First-principles data

the gas-phase ion-pair formation e⁻ + Y(NEtMe)2(OH) → Y(NEtMe)(OH)⁻ + NEtMe⁺ (rearranged) + e⁻ | ωB97M-V//ωB97X-D3(BJ) (remark: not checked against measurements) | thermochemical threshold energy at 0 K 7.99 eV
gas-phase dissociative electron attachment e⁻ + SbCl3(SMe2) → SbCl2(SMe2)⁻ (as loosely held pieces) + Cl | r2SCAN-D4//ωB97X-D3(BJ) (remark: not checked against measurements; a ground state's spin is unsure) | thermochemical threshold energy at 0 K 1.75 eV
the gas-phase ion-pair formation e⁻ + S(NHMe)(NEtMe) → S(NEtMe)⁻ + NHMe⁺ (rearranged) + e⁻ | PBE0-D3(BJ)//ωB97X-D3(BJ) (remark: not checked against measurements) | thermochemical threshold energy at 0 K 7.17 eV
gas-phase ion-pair formation e⁻ + NiCl2(NCMe) → NiCl(NCMe)⁺ + Cl⁻ + e⁻, NCMe: acetonitrile | CCSD(T)//ωB97X-D3(BJ) (remark: not checked against measurements) | thermochemical threshold energy at 0 K 7.23 eV
gas-phase dissociative ionization e⁻ + Co(iPr-amd)2 → Co(iPr-amd) + iPr-amd⁺ (rearranged) + 2 e⁻, iPr-amd: N,N'-diisopropylacetamidinato | PBE0-D3(BJ)//ωB97X-D3(BJ) (remark: not checked against measurements) | thermochemical threshold energy at 0 K 9.81 eV
gas-phase dissociative ionization e⁻ + MnCp(CO)(N2) → MnCp(N2)⁺ + CO + 2 e⁻ | ωB97M-V//ωB97X-D3(BJ) (remark: not checked against measurements; a ground state's spin is unsure) | thermochemical threshold energy at 0 K 6.61 eV
gas-phase dissociative electron attachment e⁻ + TeH(OtBu) → TeH + OtBu⁻ | ωB97M-V//ωB97X-D3(BJ) (remark: not checked against measurements) | thermochemical threshold energy at 0 K 0.25 eV
gas-phase dissociative electron attachment e⁻ + MgCp(iPr) → MgCp⁻ + iPr | r2SCAN-D4//ωB97X-D3(BJ) (remark: not checked against measurements) | thermochemical threshold energy at 0 K 1.14 eV
gas-phase dissociative ionization e⁻ + LaCl3(NMe3) → LaCl2(NMe3)⁺ + Cl + 2 e⁻ | PBE0-D3(BJ)//ωB97X-D3(BJ) (remark: not checked against measurements) | thermochemical threshold energy at 0 K 10.54 eV
gas-phase ion-pair formation e⁻ + TePhCl → TePh⁺ + Cl⁻ + e⁻ | r2SCAN-D4//ωB97X-D3(BJ) (remark: not checked against measurements) | thermochemical threshold energy at 0 K 6.80 eV
gas-phase dissociative ionization e⁻ + Mg(OH)(OtBu) → Mg(OtBu) + OH⁺ + 2 e⁻ | CCSD(T)//ωB97X-D3(BJ) (remark: not checked against measurements) | thermochemical threshold energy at 0 K 17.63 eV
gas-phase dissociative ionization e⁻ + Pt(CO)3(NMe3) → Pt(CO)2(NMe3) + CO⁺ + 2 e⁻ | B2GP-PLYP-D3(BJ)//ωB97X-D3(BJ) (remark: not checked against measurements) | thermochemical threshold energy at 0 K 14.80 eV
gas-phase dissociative ionization e⁻ + Zr(NHMe)(NMe2)3 → Zr(NHMe)(NMe2)2⁺ + NMe2 + 2 e⁻ | ωB97M-V//ωB97X-D3(BJ) (remark: not checked against measurements) | thermochemical threshold energy at 0 K 8.99 eV
gas-phase dissociative electron attachment e⁻ + S(OEt)2 → S(OEt) + OEt⁻ | B2GP-PLYP-D3(BJ)//ωB97X-D3(BJ) (remark: not checked against measurements) | thermochemical threshold energy at 0 K 1.03 eV
gas-phase dissociative electron attachment e⁻ + NbF4(NEtMe) → NbF3(NEtMe) + F⁻ | ωB97M-V//ωB97X-D3(BJ) (remark: not checked against measurements) | thermochemical threshold energy at 0 K 1.87 eV
gas-phase ion-pair formation e⁻ + LaEt2(NH2) → LaEt2⁺ + NH2⁻ + e⁻ | B2GP-PLYP-D3(BJ)//ωB97X-D3(BJ) (remark: not checked against measurements) | thermochemical threshold energy at 0 K 8.06 eV
the gas-phase dissociative ionization e⁻ + CoCp(thf) → Co(thf) + Cp⁺ + 2 e⁻, thf: tetrahydrofuran | ωB97M-V//ωB97X-D3(BJ) (remark: not checked against measurements) | thermochemical threshold energy at 0 K 11.69 eV
gas-phase ion-pair dissociation e⁻ + Nb(SiH3)F4 → Nb(SiH3)F3⁺ + F⁻ + e⁻ | CCSD(T)//ωB97X-D3(BJ) (remark: not checked against measurements; a ground state's spin is unsure) | thermochemical threshold energy at 0 K 9.77 eV
the gas-phase ion-pair formation e⁻ + SiBr(OMe)3 → SiBr(OMe)2⁻ + OCH3⁺ (rearranged) + e⁻ | CCSD(T)//ωB97X-D3(BJ) (remark: not checked against measurements) | thermochemical threshold energy at 0 K 10.21 eV
gas-phase dissociative electron attachment e⁻ + AsMe2(OSiMe3) → AsMe2⁻ + OSiMe3 | ωB97M-V//ωB97X-D3(BJ) (remark: not checked against measurements) | thermochemical threshold energy at 0 K 3.09 eV
the gas-phase dissociative ionization e⁻ + MnCp(C2Me2)(CO) → MnCp(CO) + MeC≡CMe⁺ + 2 e⁻, C2Me2: 2-butyne | PBE0-D3(BJ)//ωB97X-D3(BJ) (remark: not checked against measurements; a ground state's spin is unsure) | thermochemical threshold energy at 0 K 10.14 eV
gas-phase dissociative ionization e⁻ + Zr(tBu)(OMe)3 → Zr(OMe)3 + tBu⁺ + 2 e⁻ | r2SCAN-D4//ωB97X-D3(BJ) (remark: not checked against measurements) | thermochemical threshold energy at 0 K 9.11 eV
gas-phase dissociative ionization e⁻ + Co(NH2)(iPr-amd) → Co(iPr-amd) + NH2⁺ + 2 e⁻, iPr-amd: N,N'-diisopropylacetamidinato | PBE0-D3(BJ)//ωB97X-D3(BJ) (remark: not checked against measurements) | thermochemical threshold energy at 0 K 14.74 eV
gas-phase ion-pair formation e⁻ + W(CO)4(NCMe) → W(CO)3(NCMe)⁻ (rearranged) + CO⁺ + e⁻, NCMe: acetonitrile | PBE0-D3(BJ)//ωB97X-D3(BJ) (remark: not checked against measurements) | thermochemical threshold energy at 0 K 13.84 eV
the gas-phase dissociative electron attachment e⁻ + GeCl3(NHMe) → GeCl2(NHMe)⁻ + Cl | CCSD(T)//ωB97X-D3(BJ) (remark: not checked against measurements) | thermochemical threshold energy at 0 K 0.79 eV
the gas-phase dissociative electron attachment e⁻ + TaMeCl4 → TaMeCl3⁻ + Cl | CCSD(T)//ωB97X-D3(BJ) (remark: not checked against measurements; a ground state's spin is unsure) | thermochemical threshold energy at 0 K 2.44 eV
gas-phase dissociative ionization e⁻ + Sc(OH)(OiPr)2 → Sc(OiPr)2⁺ + OH + 2 e⁻ | ωB97M-V//ωB97X-D3(BJ) (remark: not checked against measurements) | thermochemical threshold energy at 0 K 10.92 eV
gas-phase dissociative electron attachment e⁻ + Si(OMe)3(dmae) → Si(OMe)2(dmae)⁻ (rearranged) + OCH3, dmae: 2-dimethylaminoethoxo | ωB97M-V//ωB97X-D3(BJ) (remark: not checked against measurements) | thermochemical threshold energy at 0 K 3.79 eV
gas-phase ion-pair formation e⁻ + SeH(NHtBu) → Se(NHtBu)⁺ + H⁻ + e⁻ | r2SCAN-D4//ωB97X-D3(BJ) (remark: not checked against measurements) | thermochemical threshold energy at 0 K 9.70 eV
gas-phase dissociative ionization e⁻ + BMe3(OMe2) → BMe2(OMe2)⁺ + CH3 + 2 e⁻ | r2SCAN-D4//ωB97X-D3(BJ) (remark: not checked against measurements) | thermochemical threshold energy at 0 K 8.19 eV
gas-phase dissociative ionization e⁻ + YCp2(SiH3) → YCp(SiH3) + Cp⁺ + 2 e⁻ | B2GP-PLYP-D3(BJ)//ωB97X-D3(BJ) (remark: not checked against measurements) | thermochemical threshold energy at 0 K 13.09 eV
gas-phase ion-pair dissociation e⁻ + TaClBr4 → TaClBr3⁺ + Br⁻ + e⁻ | CCSD(T)//ωB97X-D3(BJ) (remark: not checked against measurements) | thermochemical threshold energy at 0 K 6.50 eV